Simulation summary

Crystal & Symmetry & Case & Method & Maximum host-atom displacement Δr$_{max}$ [Å] \\
\hline
Cd6SSe2Te3 & P-4m2 & neutral S interstitial, 24-atom cell & HSE & 1.155 \\
La$_2$AuCu$_2$ & P4/mbm & neutral Cu-site vacancy (V$_\text{Cu}$), supercell of 30 atoms & r²SCAN & 0.172 \\
Ti$_6$WIr$_5$ & Cmmm & neutral Ir-site vacancy (V$_\text{Ir}$) (site 1 of 3), supercell of 36 atoms & r²SCAN & 0.104 \\
Cs$_2$KCdF$_6$ & C2/m & neutral Cd self-interstitial (Cd$_\text{i}$), supercell of 30 atoms & GGA-PBEsol & 0.615 \\
HfTe$_2$ & P6$_3$mc & neutral Hf self-interstitial (Hf$_\text{i}$), supercell of 24 atoms & r2SCAN+D3(BJ) & 0.129 \\
CaLaN4 & C2 & neutral N interstitial, 24-atom cell & r²SCAN & 0.329 \\
Pt$_3$Cu & C2/m & neutral N interstitial defect (N$_\text{i}$), supercell of 36 atoms & r²SCAN & 0.274 \\
anti-CdCl2-type Cs$_2$O & R$\bar{3}$m & neutral Cs self-interstitial (Cs$_\text{i}$), supercell of 36 atoms & GGA-PBEsol & 1.462 \\
NiRhF$_6$ & P312 & neutral F self-interstitial (F$_\text{i}$), supercell of 24 atoms & r²SCAN & 1.530 \\
hexagonal NbB$_2$ & - & neutral H interstitial defect (H$_\text{i}$), supercell of 24 atoms & r²SCAN & 0.055 \\
MgY$_3$Pd$_4$ & P4/mmm & neutral B interstitial defect (B$_\text{i}$), supercell of 32 atoms & r²SCAN & 0.295 \\
Hf$_2$ZrS$_4$Se$_2$ & P3m1 & neutral Hf self-interstitial (Hf$_\text{i}$), supercell of 36 atoms & r2SCAN+D3(BJ) & 2.834 \\
Y$_4$Pd$_3$Cu & Pmm2 & neutral Pd self-interstitial (Pd$_\text{i}$), supercell of 32 atoms & r²SCAN & 0.349 \\
SrAu$_2$ZnGa & I$\bar{4}$m2 & neutral Sr self-interstitial (Sr$_\text{i}$), supercell of 25 atoms & r²SCAN & 2.006 \\
In3Al5PAs7 & Pm & neutral P interstitial, 32-atom cell & r²SCAN & 0.673 \\
CaIn$_2$SnO$_6$ & R3 & neutral H interstitial defect (H$_\text{i}$), supercell of 30 atoms & r²SCAN & 0.509 \\
In$_5$NP$_4$ & Cm & neutral In self-interstitial (In$_\text{i}$), supercell of 30 atoms & r²SCAN & 2.080 \\
BaAu$_2$O$_2$ & I4$_1$/amd & neutral O-site vacancy (V$_\text{O}$), supercell of 30 atoms & r²SCAN & 0.960 \\
RbKAuP & Ama2 & neutral H interstitial defect (H$_\text{i}$), supercell of 32 atoms & r²SCAN & 0.149 \\
SrSnO$_3$ & P2$_1$/m & neutral H interstitial defect (H$_\text{i}$), supercell of 30 atoms & HSE & 0.473 \\
K$_2$Na$_3$AuO$_4$ & C2/m & neutral K self-interstitial (K$_\text{i}$), supercell of 30 atoms & r²SCAN & 0.606 \\
Sc$_5$Al$_3$N$_8$ & P4mm & neutral O interstitial defect (O$_\text{i}$), supercell of 32 atoms & r²SCAN & 0.479 \\
YSc$_2$InN$_4$ & Cmmm & neutral O interstitial defect (O$_\text{i}$), supercell of 32 atoms & r²SCAN & 0.355 \\
Ca$_3$FeN$_3$ & P6$_3$/m & neutral Ca self-interstitial (Ca$_\text{i}$), supercell of 28 atoms & r²SCAN & 0.295 \\
HfTa$_3$C$_2$ & P6$_3$/mmc & neutral H interstitial defect (H$_\text{i}$), supercell of 48 atoms & r²SCAN & 0.085 \\
TiCu2Ge & P4/mmm & neutral B interstitial, 32-atom cell & r²SCAN & 1.310 \\
HfSeH2 & R-3m & neutral Li interstitial, 32-atom cell & r2SCAN+D3(BJ) & 0.046 \\
Mg$_2$Au & Pnma & neutral Mg self-interstitial (Mg$_\text{i}$), supercell of 24 atoms & r²SCAN & 1.647 \\
CsTe$_2$O$_6$ & Fd$\bar{3}$m & neutral Cs self-interstitial (Cs$_\text{i}$), supercell of 36 atoms & r²SCAN & 0.887 \\
YRh$_5$SnP$_2$ & P4/mmm & neutral N interstitial defect (N$_\text{i}$), supercell of 36 atoms & r²SCAN & 0.377 \\
HgZn3S2Se2 & P3m1 & neutral S interstitial, 48-atom cell & HSE & 1.798 \\
IrCoPbO6 & P312 & neutral Pb interstitial, 27-atom cell & r²SCAN & 2.803 \\